* tetragonal ordered YTe0.5Se0.5(110) surface (P4mm, no. 99), 11.6 Å thick film: vdW-DF3-opt1 (remark: doubtful: it includes the strain energy of another functional's geometry) surface formation energy 0.54 J m⁻²
* tetragonal AuPd4Sc5(110) surface (P4/mmm, no. 123), 9.2 Å thick film: r²SCAN mean NN distance 2.757 Å, extent of the slab's atomic coordinates along the surface normal 7.144 Å, min. internuclear distance 2.671 Å
* orthorhombic Cr2Pd3Pt3 (Fmmm, no. 69): DFT-LDA V/N 13.8 A^3/atom
* BaTeS3 (Pnma), (001) surface, 16.5 Å film: r²SCAN theoretical direct gap Eg,dir 2.342 eV